First-principles data

According to DFT-HSE06, TiRu3 (I4/mmm) (on the lattice of TiAl3) has a DOS near EF (about ±0.2 eV) of 1.019 states/eV per atom and an average band velocity magnitude at EF of 3.547 10⁵ m/s. At the rVV10 level, C₅H₆N₂O₅ (P1̄) ((001) biaxial strain, ε = -1.2%) shows a calculated E_gap of 2.4 eV. At the N12 level, NaLaZr₂O₆ (C2/c) shows an electron effective mass m* of 0.83 mₑ. At the GFN1-xTB (tight binding) level, Ag₇Cu (C2/m) shows a mean atomic volume of 18 A^3/atom.